{"formula": "monoclinic In₂Ga₂SbBi₃", "sg": "Pm", "case": "-1.2% biaxial strain in the (001) plane", "xc": "WC", "remark": "doubtful", "average DOS within approximately ±0.2 eV of the Fermi level [states/eV per atom]": 0.310}